Computed values

Task: estimate the DFT (PBE) result for Zr3Si7C7N3 in P3m1.
Answer: theoretical density 4.47 g/cm^3, E_hull (compound itself excluded from the hull) 65 meV/atom, cohesive energy E_c 6.67 eV/atom and electronic DOS g(E_F) 0.13 per eV per atom

Task: estimate the DFT (r2SCAN) result for Mn2Co3 in I4/mmm.
Answer: theoretical density 8.09 g/cm^3, cohesive energy E_c 4.26 eV/atom and electronic DOS g(E_F) 0.62 per eV per atom

Q: What does DFT (PBE) give for Cs2PbBr6 in Fm-3m?
A: The theoretical density is 4.34 g/cm^3, the E_hull (compound itself excluded from the hull) is 47 meV/atom and the cohesive energy E_c is 2.54 eV/atom.

Q: What does r²SCAN+U give for Li2CoSnO4 in P2/c?
A: The theoretical density is 5.35 g/cm^3 and the E_hull (compound itself excluded from the hull) is 5 meV/atom.

Task: estimate the DFT (r2SCAN) result for K2CuPd3O6 in R-3m.
Answer: theoretical density 4.82 g/cm^3, E_hull (compound itself excluded from the hull) 16 meV/atom, cohesive energy E_c 3.85 eV/atom and electronic DOS g(E_F) 0.15 per eV per atom

Task: estimate the DFT (r2SCAN) result for RuIn3 in P42/mnm.
Answer: theoretical density 8.22 g/cm^3, E_hull (compound itself excluded from the hull) -241 meV/atom and cohesive energy E_c 3.62 eV/atom

Q: What does DFT (r2SCAN) give for TiV2H6 in Immm (spin polarization neglected)?
A: The theoretical density is 4.47 g/cm^3, the cohesive energy E_c is 3.45 eV/atom and the electronic DOS g(E_F) is 0.377 per eV per atom.

Q: What does DFT (r2SCAN) give for Ce2GdSi6 in P6/mmm?
A: The theoretical density is 5.69 g/cm^3, the E_hull (compound itself excluded from the hull) is 15 meV/atom, the cohesive energy E_c is 5.08 eV/atom and the electronic DOS g(E_F) is 0.69 per eV per atom.